Computed values

When a (010) slab of CsS3 (P-1) (9.1 Å film) is calculated with PBEsol, the E_vac − E_VBM is 4.24 eV. We ran LAK on a (001) slab of Mg3WO6 (P2_1/c) (11.3 Å film) and found that its E_vac − E_VBM is 6.13 eV. When a (100) slab of MgHg4STe4 (I-4m2) (9.1 Å film) is calculated with HSE06, the E_vac − E_VBM is 5.58 eV. When the (010) surface of monoclinic FeAsO4 (P21/c) (12.2 Å film) is calculated with PBEsol (remark: not the ground state), the E_vac − E_VBM is 6.60 eV. We ran r2SCAN on a (10-10) slab of NaICl2 (P6_3/mmc) (15.2 Å film) and found that its E_vac − E_VBM is 6.25 eV. We ran r²SCAN+D3(BJ) on a (010) slab of NaC (Immm) (16.2 Å film) and found that its E_vac − E_VBM is 5.42 eV. When a (101) slab of EuZnSbF (P4/nmm) (7.7 Å film) is calculated with HSE12 (remark: doubtful: this k-mesh is coarse for a metal), the E_vac − E_VBM is 4.36 eV. When the (11-20) surface of GaAl4AsSb4 (R3m) (6.4 Å film) is calculated with r²SCAN+D3(BJ), the E_vac − E_VBM is 5.19 eV. When the (010) surface of Bi4S3Se3 (Pmc21) (11.5 Å film) is calculated with HSEsol, the E_vac − E_VBM is 6.01 eV. We ran HSE06 on a neutral S vacancy (site 1 of 3) in a sheet of Pt2S3Se (36-atom cell) (remark: doubtful) and found that its E_vac − E_VBM is 5.93 eV. We ran LDA on an isolated sheet of WMoS2Te2 (Pm) (1 layer) (remark: doubtful) and found that its E_vac − E_VBM is 5.98 eV. We ran r²SCAN+D3(BJ)-ATM on the (001) surface of Lu2ZrO5 (Cmcm) (10.7 Å film) and found that its E_vac − E_VBM is 4.75 eV. We ran N12 on a (311) slab of Si (6.6 Å film, hydrogen-capped) and found that its E_vac − E_VBM is 5.01 eV. We ran optPBE-vdW on a (010) slab of Ti2N2S (Cmc2_1) (8.9 Å film) and found that its E_vac − E_VBM is 5.98 eV. When an isolated sheet of Sb6SeTe8 (C2/m) (1 layer) is calculated with rVV10, the E_vac − E_VBM is 5.20 eV. When a (001) film of CuBiO3 (about 13 Å thick (on the ordered crystal's own axes), with P for the outermost Bi) is calculated with HSEsol+SOC, the E_vac − E_VBM is 7.51 eV.